Computed values

At the r2SCAN level, Ga₆MgCa₂ [P3̄m1] shows an average Bader volume of Ca of 14.7 Å³, an average Bader volume of Mg of 7.2 Å³ and an average Bader volume of Ga of 24.4 Å³.
At the r2SCAN level, Sc₄P₃ [I4̄3d] shows an imaginary part of the interband dielectric function at 3 eV of 11 and an imaginary part of the interband dielectric function at 5 eV of 9.3.
At the r2SCAN level, Pd₆IrBa₁₂ [R3̄] shows a resistivity–mean free path product along the worst axis of 47.2 ×10⁻¹⁶ Ω m².
According to r²SCAN+rVV10, AcKS₂ [R3̄m] has a ΔEf of -2.19 eV per atom.
According to r²SCAN+U, Mn₃LuRa₄O₁₂ [R3̄m] has a nearest-neighbour Mn–O distance of 1.86 Å, a nearest-neighbour Lu–O distance of 2.19 Å and a nearest-neighbour Ra–O distance of 2.91 Å.
At the r²SCAN+rVV10 level, C8H6Cl2CuN2 [C2/m] shows an effective mass of electrons along the crystallographic b axis of 9.1 m₀.
At the r2SCAN level, CrFeCo2 [P4/mmm] shows an imaginary part of the interband dielectric function at 3 eV of 19 and an imaginary part of the interband dielectric function at 5 eV of 6.6.
According to r2SCAN, RhMnP [P6̄2m] (remark: metallic, and in good metals electrons carry most of the heat) has a K/G of 2.20, a vl of 5.93 km/s, a shear sound velocity of 3.16 km/s, a vm of 3.53 km/s, a Debye temperature θD of 441 K and an amorphous limit of the lattice thermal conductivity of 1.2 W/mK.